[r2SCAN molecular dynamics] H-terminated Si(110) (one H per surface Si) after addition of 2.4 HCl per nm², recoil ejection of SiHCl2 from the surface, kick along the outward normal to the group SiHCl2 as a whole, which has 1 Si-Si bond to the surface and whose Si lies 1.19 Å below the highest atom, 1.25 nm² cell at 0 K (remark: not checked against measurements): estimated outward kinetic energy E_k retained by SiHCl2(SiH2) after ejection by a recoil of 6.352 eV = 0.01 eV